Computed values

Formula & Symmetry & System & Theory & Formation energy E$_{f}$ [eV] \\
\hline
GaAl3P3As & Pmm2 & neutral Ga vacancy, 32-atom cell, from the pure elements & GGA-PBE & 4.48 \\
AlGaNP & P3m1 & neutral N self-interstitial (N$_{\mathrm{i}}$), 36-atom cell, from the pure elements & SevenNet-l3i5 (machine-learned potential) & -0.70 \\